PBEsol predicts that wurtzite GaN with Mg on 4.17% of the cation sites and Ge on 4.17% of the cation sites (stress-free, one quasi-random Ga44Mg2Ge2N48 cell) (remark: the same calculation in r2SCAN+rVV10 missed its lab check) has an ordinary component of the high-frequency dielectric tensor, E ⊥ c of 5.82 and an ε∞ parallel to c of 6.00.
HSE06 predicts that wurtzite GaN with Mg on 16.7% of the cation sites and Ti on 16.7% of the cation sites (stress-free, one quasi-random Ga32Mg8Ti8N48 cell) (remark: the same calculation in r2SCAN+rVV10 missed its lab check) has an ordinary component of the high-frequency dielectric tensor, E ⊥ c of 5.39 and an ε∞ parallel to c of 5.56.
HSE06 predicts that wurtzite GaN alloyed with Lu at 50% of the cation sites (no applied stress, one SQS realization with cell contents Ga24Lu24N48) (remark: the same calculation in r2SCAN+rVV10 missed its lab check) has an ordinary component of the high-frequency dielectric tensor, E ⊥ c of 5.45 and an ε∞ parallel to c of 5.64.
PBEsol predicts that Mg and Ti co-doped wurtzite AlN (16.7% and 16.7% of cation sites, respectively) ((0001) film, -2% biaxial strain, one Al32Mg8Ti8N48 SQS) (remark: the same calculation in r2SCAN+rVV10 missed its lab check) has an ordinary component of the high-frequency dielectric tensor, E ⊥ c of 5.39 and an ε∞ parallel to c of 5.74.
PBEsol gives wurtzite Al0.67Sc0.33N alloyed with B at 16.7% of the cation sites ((0001) film, +1% biaxial strain, one Al24Sc16B8N48 SQS) (remark: the same calculation in r2SCAN+rVV10 missed its lab check) an ordinary component of the high-frequency dielectric tensor, E ⊥ c of 5.81 and an ε∞ parallel to c of 5.99.
LDA predicts that wurtzite AlN alloyed with B at 4.17% of the cation sites ((0001) film, +2% biaxial strain, one Al46B2N48 SQS) (remark: the same calculation in r2SCAN+rVV10 missed its lab check) has an ordinary component of the high-frequency dielectric tensor, E ⊥ c of 4.55 and an ε∞ parallel to c of 4.72.
LDA predicts that wurtzite ZnO alloyed with Mg at 66.7% of the cation sites ((0001) film, +2% biaxial strain, one Mg32Zn16O48 SQS) (remark: the same calculation in r2SCAN+rVV10 missed its lab check) has an ordinary component of the high-frequency dielectric tensor, E ⊥ c of 3.43 and an ε∞ parallel to c of 3.54.
LDA gives Ca and Hf co-doped wurtzite GaN (12.5% and 12.5% of cation sites, respectively) (no applied stress, one SQS realization with cell contents Ga36Ca6Hf6N48) (remark: the same calculation in r2SCAN+rVV10 missed its lab check) an ordinary component of the high-frequency dielectric tensor, E ⊥ c of 6.13 and an ε∞ parallel to c of 6.33.